| Crystal | Space group | System | Method | Remark | Result |
|---|---|---|---|---|---|
| α-Al2O3 | R-3c | N on O's site, charge 0, spin 1/2, about C2 symmetry, nucleus: Al with 5 O at 1.84 to 2.02 Å and 1 N at 2.02 Å, 2.02 Å from the atom with the most spin, mean of 2 alike | r2SCAN on HSE06 geometries | the sign means little, as η is near 1 | ²⁷Al C_Q -2.99 MHz |
| wurtzite aluminum nitride | - | phosphorus dopant on an aluminum site, charge -1, spin 1/2, about Cs symmetry, nucleus: Al with 4 N at 1.82 to 1.91 Å, 3.5 Å from the atom with the most spin, mean of 2 alike | DD-PBE0 on HSE06 geometries | this charge is never the stable one | ²⁷Al C_Q -6.67 MHz; local spin population from Voronoi analysis 0.002 electrons |